Formula, Symmetry, System, Method, Remark, Result
α-Al2O3, R-3c, "C on Al's site next to Ga on Al's site, in its lowest form at each charge", DD-r2SCAN, not checked against measurements, "relaxation volume (charge +1, Fermi level at the valence band top) 4.6 Å³; relaxation volume (charge +1, Fermi level at the conduction band bottom) 12.6 Å³; slope of the formation energy with tensile biaxial strain in the (001) plane (charge +1, Fermi level at the valence band top) 72 meV/%; slope of the formation energy with tensile strain under uniaxial stress along [100] (charge +1, Fermi level at the valence band top, minimum over orientations) 21 meV/%; slope of the formation energy with tensile strain under uniaxial stress along [100] (charge +1, Fermi level at the valence band top, maximum over orientations) 29 meV/%"
baddeleyite-type hafnium dioxide, -, "Hf-site In paired with Hf-site Nb, most favourable atomic arrangement for each defect charge", HSE06, not checked against measurements, relaxation volume (charge 0) -0.6 Å³; slope of the formation energy with tensile biaxial strain in the (001) plane (charge 0) 44 meV/%; slope of the formation energy with tensile strain under uniaxial stress along [100] (charge 0) 12 meV/%
ordered Hf0.5Zr0.5O2, "Pc, No. 7", "Hf-site Sr paired with Hf-site Ta, atomically ordered alloy, global-minimum geometry for each charge state q", DD-r2SCAN, not checked against measurements, "relaxation volume (charge -2, Fermi level at the valence band top) 13.6 Å³; relaxation volume (charge -2, Fermi level at the conduction band bottom) 9.3 Å³"
zinc-blende boron arsenide, -, "B-site Si paired with B-site Si, most favourable atomic arrangement for each defect charge", r²SCAN, the pair may not be bound; not checked against measurements, "relaxation volume (charge +2, Fermi level at the valence band top) 28.7 Å³; relaxation volume (charge +2, Fermi level at the conduction band bottom) 26.5 Å³; slope of the formation energy with tensile biaxial strain in the (001) plane (charge +2, Fermi level at the valence band top, minimum over orientations) -392 meV/%; slope of the formation energy with tensile biaxial strain in the (001) plane (charge +2, Fermi level at the valence band top, maximum over orientations) -380 meV/%; slope of the formation energy with tensile strain under uniaxial stress along [110] (charge +2, Fermi level at the valence band top, minimum over orientations) -195 meV/%; slope of the formation energy with tensile strain under uniaxial stress along [110] (charge +2, Fermi level at the valence band top, maximum over orientations) -179 meV/%"
wurtzite AlN, P63mc, "Sc on Al's site next to Zr on Al's site, in its lowest form at each charge", DD-r2SCAN, not checked against measurements, "relaxation volume (charge +1, Fermi level at the valence band top) 15.3 Å³; relaxation volume (charge +1, Fermi level at the conduction band bottom) 22.3 Å³; slope of the formation energy with tensile biaxial strain in the (001) plane (charge +1, Fermi level at the valence band top) -340 meV/%; slope of the formation energy with tensile strain under uniaxial stress along [100] (charge +1, Fermi level at the valence band top, minimum over orientations) -127 meV/%; slope of the formation energy with tensile strain under uniaxial stress along [100] (charge +1, Fermi level at the valence band top, maximum over orientations) -118 meV/%"
ZB gallium(III) arsenide, -, "Ga on the As site paired with As-site N, most favourable atomic arrangement for each defect charge", r²SCAN, the spin is unsure, "relaxation volume (charge 0) -24.9 Å³; slope of the formation energy with tensile biaxial strain in the (001) plane (charge 0, minimum over orientations) 112 meV/%; slope of the formation energy with tensile biaxial strain in the (001) plane (charge 0, maximum over orientations) 138 meV/%; slope of the formation energy with tensile strain under uniaxial stress along [110] (charge 0, minimum over orientations) 30 meV/%; slope of the formation energy with tensile strain under uniaxial stress along [110] (charge 0, maximum over orientations) 80 meV/%"
4H-silicon carbide, "P6_3mc, No. 186", "Si-site Al paired with Si-site As, most favourable atomic arrangement for each defect charge", DD-r2SCAN, not checked against measurements, "relaxation volume (charge 0) 5.4 Å³; slope of the formation energy with tensile biaxial strain in the (001) plane (charge 0) -143 meV/%; slope of the formation energy with tensile strain under uniaxial stress along [100] (charge 0, minimum over orientations) -59 meV/%; slope of the formation energy with tensile strain under uniaxial stress along [100] (charge 0, maximum over orientations) -56 meV/%"
Al3Lu, "Pm-3m, No. 221", N interstitial paired with a vacant Al site, r²SCAN, -, relaxation volume (216-site supercell) 6.5 Å³; distance from the defect atom to the nearest Al atom 1.92 Å; distance from the N defect atom to the center of the vacant site 2.27 Å; Bader charge of the N defect atom -2.46 e
vanadium aluminum carbide (V2AlC), "P6_3/mmc, No. 194", "N trapped at a vacancy of C, N adjacent to 6 V", r²SCAN, "rough, from a coarse k-mesh", relaxation volume -1.4 Å³
wurtzite zinc(II) oxide, "P6_3mc, No. 186", "Zn-site Re, most favourable atomic arrangement for each defect charge", HSE06, not checked against measurements, "relaxation volume (charge +3, Fermi level at the valence band top) 18.1 Å³; relaxation volume (charge +3, Fermi level at the conduction band bottom) 25.9 Å³; slope of the formation energy with tensile biaxial strain in the (001) plane (charge +3, Fermi level at the valence band top) -264 meV/%; slope of the formation energy with tensile strain under uniaxial stress along [100] (charge +3, Fermi level at the valence band top) -74 meV/%"
BN, F-43m, "interstitial Sb, in the lowest form on its migration path", GGA-PBEsol, depends on the cell's size; a rival form or path lies close; not checked against measurements, "relaxation volume (charge +3, Fermi level at the valence band top) 24.4 Å³; relaxation volume (charge +3, Fermi level at the conduction band bottom) 25.7 Å³"
bixbyite yttrium(III) oxide, -, "Y-site La paired with a vacant Y site, minimum-energy geometry along the jump path", r²SCAN, a rival form or path lies close; not checked against measurements, "relaxation volume (charge -3, Fermi level at the valence band top) 21.8 Å³; relaxation volume (charge -3, Fermi level at the conduction band bottom) 8.7 Å³"
zinc-blende gallium antimonide, -, "Sb on the Ga site, most favourable atomic arrangement for each defect charge", HSE06, not checked against measurements, "relaxation volume (charge +1, Fermi level at the valence band top) 21.2 Å³; relaxation volume (charge +1, Fermi level at the conduction band bottom) 45.8 Å³; slope of the formation energy with tensile biaxial strain in the (001) plane (charge +1, Fermi level at the valence band top) -82 meV/%; slope of the formation energy with tensile strain under uniaxial stress along [110] (charge +1, Fermi level at the valence band top) -40 meV/%"
hexagonal lanthanum(III) oxide, "P-3m1, No. 164", "La-site Sr paired with the H interstitial, most favourable atomic arrangement for each defect charge", DD-r2SCAN, not checked against measurements, "relaxation volume (charge 0) 5.1 Å³; slope of the formation energy with tensile biaxial strain in the (001) plane (charge 0) -101 meV/%; slope of the formation energy with tensile strain under uniaxial stress along [100] (charge 0, minimum over orientations) -48 meV/%; slope of the formation energy with tensile strain under uniaxial stress along [100] (charge 0, maximum over orientations) -1 meV/%"
diamond cubic silicon, "Fd-3m, No. 227", "substitutional Sb impurity paired with a substitutional Te impurity, most favourable atomic arrangement for each defect charge", DD-r2SCAN, -, "relaxation volume (charge +1, Fermi level at the valence band top) 24.1 Å³; relaxation volume (charge +1, Fermi level at the conduction band bottom) 21.3 Å³; slope of the formation energy with tensile biaxial strain in the (001) plane (charge +1, Fermi level at the valence band top) -188 meV/%; slope of the formation energy with tensile strain under uniaxial stress along [110] (charge +1, Fermi level at the valence band top, minimum over orientations) -110 meV/%; slope of the formation energy with tensile strain under uniaxial stress along [110] (charge +1, Fermi level at the valence band top, maximum over orientations) -66 meV/%"
zinc-blende aluminum arsenide, "F-43m, No. 216", "As-site O paired with Al-site Si, most favourable atomic arrangement for each defect charge", DD-r2SCAN, the pair may not be bound; not checked against measurements, "relaxation volume (charge +2, Fermi level at the valence band top) -7.3 Å³; relaxation volume (charge +2, Fermi level at the conduction band bottom) -13.2 Å³; slope of the formation energy with tensile biaxial strain in the (001) plane (charge +2, Fermi level at the valence band top, minimum over orientations) -3 meV/%; slope of the formation energy with tensile biaxial strain in the (001) plane (charge +2, Fermi level at the valence band top, maximum over orientations) 118 meV/%; slope of the formation energy with tensile strain under uniaxial stress along [110] (charge +2, Fermi level at the valence band top, minimum over orientations) -13 meV/%; slope of the formation energy with tensile strain under uniaxial stress along [110] (charge +2, Fermi level at the valence band top, maximum over orientations) 113 meV/%"
alpha-gallium(III) nitride, -, "Ga-site Li paired with Ga-site Mn, most favourable atomic arrangement for each defect charge", HSE06, not checked against measurements, "relaxation volume (charge 0) -1.0 Å³; slope of the formation energy with tensile biaxial strain in the (001) plane (charge 0) 4 meV/%; slope of the formation energy with tensile strain under uniaxial stress along [100] (charge 0, minimum over orientations) -1 meV/%; slope of the formation energy with tensile strain under uniaxial stress along [100] (charge 0, maximum over orientations) 7 meV/%"
α-quartz SiO2, P3221, "Al on Si's site next to C on Si's site, in its lowest form at each charge", DD-r2SCAN, not checked against measurements, "relaxation volume (charge -1, Fermi level at the valence band top) -17.4 Å³; relaxation volume (charge -1, Fermi level at the conduction band bottom) -38.1 Å³; slope of the formation energy with tensile biaxial strain in the (001) plane (charge -1, Fermi level at the valence band top) 60 meV/%; slope of the formation energy with tensile strain under uniaxial stress along [100] (charge -1, Fermi level at the valence band top, minimum over orientations) -13 meV/%; slope of the formation energy with tensile strain under uniaxial stress along [100] (charge -1, Fermi level at the valence band top, maximum over orientations) 57 meV/%"
β-silicon nitride, "P6_3/m, No. 176", "Si-site Mg paired with Si on the N site, most favourable atomic arrangement for each defect charge", HSE06, not checked against measurements, "relaxation volume (charge +3, Fermi level at the valence band top) 1.1 Å³; relaxation volume (charge +3, Fermi level at the conduction band bottom) 7.7 Å³; slope of the formation energy with tensile biaxial strain in the (001) plane (charge +3, Fermi level at the valence band top) -221 meV/%; slope of the formation energy with tensile strain under uniaxial stress along [100] (charge +3, Fermi level at the valence band top, minimum over orientations) -132 meV/%; slope of the formation energy with tensile strain under uniaxial stress along [100] (charge +3, Fermi level at the valence band top, maximum over orientations) 40 meV/%"
C, Fd-3m, "interstitial C at the Frank partial of interstitial type, Burgers vector 1/3⟨111⟩, line along ⟨110⟩, fault plane (111), core structure: 5/7 ring, with every atom fourfold, one defect per 10.1 Å of line", r²SCAN, -, "relaxation volume (in the bulk, charge 0) 10.9 Å³"
quartz-type germanium oxide, -, "O-site F paired with a vacant O site, most favourable atomic arrangement for each defect charge", HSE06, not checked against measurements, "relaxation volume (charge +1, Fermi level at the valence band top) -11.9 Å³; relaxation volume (charge +1, Fermi level at the conduction band bottom) -2.9 Å³; slope of the formation energy with tensile biaxial strain in the (001) plane (charge +1, Fermi level at the valence band top) 57 meV/%; slope of the formation energy with tensile strain under uniaxial stress along [100] (charge +1, Fermi level at the valence band top, minimum over orientations) 7 meV/%; slope of the formation energy with tensile strain under uniaxial stress along [100] (charge +1, Fermi level at the valence band top, maximum over orientations) 42 meV/%"
Au, Fm-3m, "interstitial C, most stable site, C next to 4 Au", r²SCAN, "rough, from a coarse k-mesh", relaxation volume 11.6 Å³
zircon-type hafnium orthosilicate, -, "Be interstitial, minimum-energy geometry along the jump path", r²SCAN, not checked against measurements, "relaxation volume (charge +2, Fermi level at the valence band top) 3.9 Å³; relaxation volume (charge +2, Fermi level at the conduction band bottom) 11.9 Å³"
zinc telluride (ZnTe), "F-43m, No. 216", "Zn-site Ni, most favourable atomic arrangement for each defect charge", DD-r2SCAN, not checked against measurements, "relaxation volume (charge 0) -3.4 Å³; slope of the formation energy with tensile biaxial strain in the (001) plane (charge 0) 10 meV/%; slope of the formation energy with tensile strain under uniaxial stress along [110] (charge 0, minimum over orientations) -4 meV/%; slope of the formation energy with tensile strain under uniaxial stress along [110] (charge 0, maximum over orientations) 14 meV/%"